Within DFT-LDA, the (110) surface of W2MoCo3 (Pmm2) (6.4 Å film) is found to have a work function Φ of 5.15 eV.